First-principles data

Crystal & Symmetry & System & Theory & Remark & Result \\
\hline
Ti-doped polar orthorhombic ZrO$_2$ (Pca2₁) with Ti on 9.38% of cation sites & - & stress-free, single Zr$_{29}$Ti$_3$O$_{64}$ special quasirandom structure, lowest-barrier path found without constraints for polarization reversal in 32 formula units & HSE06 on r2SCAN+rVV10 geometries & - & calculated band gap E$_g$ (at the transition state) 5.02 eV \\
methyl-terminated amorphous SiO$_2$ with residual OH (2.8 Si-CH$_3$ and 1.4 OH per nm²), a model of SiOCH & - & bis(cyclopentadienyl)cobalt adsorbed on a full inhibitor layer of bis(dimethylamino)dimethylsilane (bound by SiMe2(NMe2)2 + H* → SiC4H12N* + C2H7N; 0.7 per nm²), lateral cell area: 1.45 nm² & transition-state theory on HSE06-D3(BJ)//r2SCAN+rVV10 & not checked against measurements; one patch of a glass that a learned potential made; the slab may have a lower form; with estimated vibrations & activation energy for molecular desorption from the Arrhenius equation at 250 °C 0.57 eV; log10 of the molecular desorption rate constant in s⁻¹ at 150 °C 9.4; log10 of the molecular desorption rate constant in s⁻¹ at 250 °C 10.7; log10 of the molecular desorption rate constant in s⁻¹ at 350 °C 11.6 \\
otherwise hydrogen-passivated Ge(001)(2×1) with one phosphorus atom incorporated as the first atom's intradimer neighbour & - & reaction Cl* + H* → HCl(g) (recombinative desorption) at neighbouring atoms of two dimers in one row (Ge-Cl and Ge-H), no H on P, 2.56 nm² surface cell & HSE06-D3(BJ)//r2SCAN+rVV10 & r2SCAN+rVV10 missed its lab check on barriers; no saddle was found & E$_a$ 2.24 eV \\
β-Si3N4 & P63/m & C on N's site, charge 0, spin 1/2, on the N site with 3 Si at a mean 1.73 Å, about C3h symmetry, nucleus: N with 3 Si at 1.73 to 1.74 Å, 2.88 Å from the atom with the most spin, mean of 6 alike & DFT-HSE06 & - & isotropic ¹⁴N hfcc 2.24 MHz; axial part b of the ¹⁴N hyperfine interaction (A∥ = a$_{iso}$ + 2b) 0.82 MHz; e²Qq/h (¹⁴N) -2.29 MHz; asymmetry parameter η 0.11; Voronoi spin population of the atom 0.012 electrons; s-orbital spin population in the atom's PAW sphere 0.001 electrons \\
zinc-blende InP & F-43m & Ga on P's site, net spin 2 μB at charge 0 and 1 μB at charge -1 & HSE06 + one-dimensional multiphonon theory & the spin is unsure; the carrier changes its orbital on the way; from an extrapolated curve; other routes probably dominate; such values missed their lab check badly, and real capture can be far faster & σ$_p$ (direct multiphonon, 300 K, q = -1) 2.1e-18 cm²; σ$_p$ (direct multiphonon, 150 K, q = -1) 2.4e-20 cm²; σ$_p$ (direct multiphonon, 450 K, q = -1) 3e-17 cm²; nonradiative hole capture coefficient at 300 K, direct multiphonon emission, for a centre initially in charge state -1 3e-11 cm³/s; activation energy of the hole capture cross section near 300 K for charge state -1 0.18 eV \\
HfO$_2$ in space group Pca2₁ (No. 29) & - & (111) film, in-plane biaxial strain -1%, best (lowest) unconstrained path found for reversing P in 32 f.u. & r2SCAN+rVV10 & not checked against measurements & ferroelectric switching barrier 42.0 meV per formula unit \\
a-Al$_2$O$_3$ with a surface OH coverage of 7.2 per nm² & - & reaction O-H* + HfCp2Me2 → O-Hf(C5H5)Me2* + CpH (HfCp2Me2 = bis(cyclopentadienyl)dimethylhafnium), lateral cell area: 1.11 nm² & r2SCAN+rVV10 & this method missed its lab check on barriers; a lower path may exist; includes a surface proton's move; one patch of a glass that a learned potential made; the slab has a lower form & transition-state energy relative to the adsorbed state 0.83 eV \\
the reaction MoO(N(CH3)2)* → Mo(N(CH3)2)* + O* on Mo(110) & - & - & harmonic transition-state theory on RPBE//rev-vdW-DF2 & no saddle, as the path falls straight to the products & log10 of the forward rate constant in s⁻¹ at 200 °C 8.8; log10 of the forward rate constant in s⁻¹ at 300 °C 9.5; log10 of the forward rate constant in s⁻¹ at 400 °C 10.0; log10 of the backward rate constant in site⁻¹ s⁻¹ at 300 °C and unit coverages 9.1 \\
reaction Ru(chd)(CO)3* + O* → Ru(CO)3* + cyclo[CH(O)CH2CH2CHCHCH]* on Ru(10-15) & - & chd: 1,3-cyclohexadiene & r2SCAN+rVV10//rev-vdW-DF2 & the same calculation in rev-vdW-DF2 missed its lab check; the barrier may be far too high, as the path may not begin at the reactant's lowest pose; only an estimate, as no saddle converged & ΔE‡ from the separately adsorbed reactants 2.85 eV \\
am-InGaZnO$_4$ & - & O atom (bonded to 1 In and 2 Ga; 3.26 Å from the defect) at interstitial H (charge +1; as a hydroxyl; nearest metals Ga at 2.5 Å, In at 2.6 Å, In at 2.8 Å, Zn at 2.8 Å and Ga at 2.8 Å) & DFT-r2SCAN & not checked against measurements; a learned potential made the glass; without the cell's charged background, about 0.2 eV higher per unit of positive charge; with the core hole its sign may differ & initial-state O 1s core-level shift (CLS) from the mean O binding energy in the defect-free film 0.21 eV; O 1s binding energy shift in the initial-state approximation, relative to the same atom without the defect 0.02 eV \\
diffusion of the Si vacancy along the coincidence interface of tetragonal MoSi2(110) with N-terminated TiN(111) & - & surface cell ratio 4:9, misorientation 0.1°, ε1 = 0.9% and ε2 = 0.6% in TiN & DFT-r2SCAN & this method missed its lab check; an idealized interface & migration barrier along [-111] 1.14 eV; migration energy barrier for the in-plane direction perpendicular to [-111] 1.14 eV; minimum migration barrier over directions, relative to the bulk value 0.56 eV; migration barrier in the easiest direction minus the bulk's, plus the segregation energy -1.14 eV \\
diamond cubic Si & Fd-3m & Pd on Si's site, net spin 0 μB at charge +2 and 1 μB at charge +1 & DFT-HSE06 & - & generalised configuration coordinate offset ΔQ between the +2 and +1 charge states 2.26 amu^½ Å; maximum ionic displacement between the +2 and +1 charge states 0.14 Å \\
ordered InAs$_{0.25}$P$_{0.75}$ & P-43m, no. 215 & Ta$_{\mathrm{i}}$, alloy with an ordered atomic arrangement & DFT-HSE06 & a lower state may be missing; spin-orbit coupling matters here, and is left out; less sure for a partly filled d or f shell; a charge may not be stable; an unsure finite-size correction; this method missed its lab check & (4+/5+) transition level above the valence band 0.24 eV; (4+/5+) transition level below the conduction band 0.91 eV \\
sinoite (disilicon dinitride oxide) & - & Ti$_{\mathrm{Si}}$, charge -2, spin 1, about C1 symmetry, nucleus: Ti with 1 O at 1.91 Å and 3 N at 2.05 to 2.08 Å, part of the defect and with the most spin & DFT-HSE06 & transition-metal guests' couplings missed their lab check; this charge is never the stable one; the ground state is unsure; much of the isotropic part may be the PAW potential's error; the orbital term is left out, and may be large & A$_{iso}$(⁴⁷Ti) 32.8 MHz \\
carbon (C) & Fd-3m, no. 227 & Cl$_{\mathrm{C}}$, charge +2, spin 1/2, about C3v symmetry, nucleus: C with 4 C at 1.48 to 1.55 Å, 1.48 Å from the atom with the most spin, mean of 3 alike & r2SCAN on HSE06 geometries & in a test radical the isotropic part was over 25% off the all-electron value & isotropic ¹³C hyperfine coupling constant -20.4 MHz; b(¹³C) (where A∥ = a + 2b) 0.91 MHz \\
hydroxylated monoclinic ZrO2(-111), with 4.5 bridging OH per nm² & - & reaction O-H* + HfCp(NMe2)3 → O-Hf(C5H5)(NMe2)2* + HNMe2 (HfCp(NMe2)3 = (cyclopentadienyl)tris(dimethylamido)hafnium), 1.33 nm² cell, gas at 10 Pa & transition-state theory on optB88-vdW//r2SCAN+rVV10 & not checked against measurements; a lower, reacted state exists & Arrhenius activation energy for desorption of the gaseous product at 250 °C 1.27 eV; log10 k$_{des}$ (k$_{des}$ in s⁻¹) for the gaseous product at 250 °C 5.5 \\
(O$_2$)_i in amorphous In–Ga–Zn–O (In:Ga:Zn = 4:2:3) & - & site beside a cavity, triplet O$_2$ when q = 0, metal-bonded through only one O, O–In bond length 2.59 Å & DFT-HSE06 & a learned potential made the glass; not checked against measurements, and a related check on crystals missed; one site in one model; includes a lasting rearrangement of the glass & (-/0) acceptor level below the conduction band 0.84 eV; (2-/-) double acceptor level below the conduction band 0.35 eV \\
gas-phase reaction ScCp3 → ScCp2 + Cp & - & - & optB88-vdW//PBE0-D3(BJ) & not checked against measurements & ΔH_298K of reaction 294.7 kJ mol⁻¹ \\
β-ZrF4(100) & - & reaction Zr(py)* + pyridine(g) → Zr(py)2* (py = pyridine) at a top Zr atom (originally bonded to 6 F), 1.54 nm² cell & ωB97M-V//r2SCAN+rVV10 & not checked against measurements; a state may be metastable & ligand uptake energy (negative = exothermic) -1.18 eV \\
FE BaTiO$_3$ (tetragonal, P4mm, (001) orientation) between the O-terminated (110) faces of two RuO$_2$ electrodes shorted together & - & 11 cation planes thick, ending in BaO, rutile RuO2 strained to fit the film, single domain & PBEsol on r2SCAN+rVV10 geometries & the same calculation in HSE06 missed its lab check; an interface reacted; sensitive to spin & E$_C$ − E$_F$ at the interface that the polarisation points away from 0.58 eV; n-type Schottky barrier with polarisation pointing towards the interface 0.52 eV; hole Schottky barrier height with polarization pointing away from the interface 1.22 eV; Schottky barrier for holes Φ$_{Bp}$ (P toward the contact) 1.29 eV \\
La,Ce-codoped polar orthorhombic (Pca2_1) Hf$_{0.5}$Zr$_{0.5}$O$_2$ with La on 12.5% and Ce on 6.25% of the cation sites and compensating vacancies on 3.12% of the O sites & - & σ = 0, Hf$_{13}$Zr$_{13}$La$_4$Ce$_2$O$_{62}$ SQS (one configuration), monodomain, direction 1 = longest axis, direction 3 = +P defined from the fluorite structure & DFT-r2SCAN & not checked against measurements; the polar phase is strongly distorted & piezoelectric charge coefficient (d33) -0.8 pm/V; piezoelectric charge coefficient (d31) -1.7 pm/V; piezoelectric charge coefficient (d32) -1.6 pm/V; piezoelectric charge coefficient (d15) 1.6 pm/V; piezoelectric charge coefficient (d24) 6.5 pm/V; film piezoelectric modulus d33,f under substrate clamping, along c -1.90 pm/V \\
gas-phase electron-impact dissociative ionization e + GeH$_2$ → GeH⁺ + H + 2e & - & - & r2SCAN-D4//ωB97X-D3(BJ) & not checked against measurements & thermochemical threshold at 0 K 10.84 eV \\
O interstitial in an amorphous In-Ga mixed oxide (In:Ga = 2:1 by moles of metal) & - & peroxide configuration when the defect charge is 0, one O coordinated to In at 2.10 and 2.12 Å, the other to In at 2.27 and 2.33 Å, Fermi energy at the conduction band edge, relative to ½O$_2$ & DD-PBE0 & a learned potential made the glass; not checked against measurements, and a related check on crystals missed; a single hole may be bound too weakly; one site in one model & energy required to form the defect in charge state -1 0.59 eV \\
aqueous cleavage of the Si-Si bond of SiH2(OH)-SiH2BH3⁻ (a cluster model of boron-doped silicon) by HF2⁻ & - & 3 additional explicit H₂O, etchant at 1 mol L⁻¹, associative reaction path & LC-ωPBE-D3(BJ)/SMD//B3LYP-D4 & this method missed its lab check; the change with temperature is unreliable; continuum solvation is poor at so high a charge & base-10 logarithm of the per-bond Eyring rate in s⁻¹ at 80 °C and an etchant concentration of 1 mol L⁻¹ -10.3 \\